PBEsol run on monoclinic Sn2Pb8Se6TeS3 in Pm finished: E_mix (ref. Pb4SnSe3Te2 and Pb4SnSe3S2, both R3m) = 7.698 meV/atom
PBEsol run on BaSr in Fd-3m, (111) surface, 11.0 Å film finished: electronic DOS in a window of about ±0.2 eV centered on the Fermi energy = 1.680 states/eV per atom